Formula	Symmetry	Case	Theory	Largest screened d-shell local moment in the paramagnetic phase [μB]	Largest unscreened (instantaneous) d-shell local moment [μB]
As2BaNiV	I-4m2	substitutional Cu impurity at the Ni site, 1 out of 5	PBEsol+DMFT	1.144	2.185
(010)-oriented C4Si3Ti surface	Cm	4.7 Å thick film	PBEsol+DMFT	0.029	1.451
MnPt2Zr	P4/mmm	neutral Mn vacancy, periodic cell with 32 atoms	PBEsol+DMFT	3.590	3.734
stannite CdCu2S4Sn	-	substitutional Mn impurity at the Cu site, 1 out of 8	PBEsol+DMFT	4.754	4.781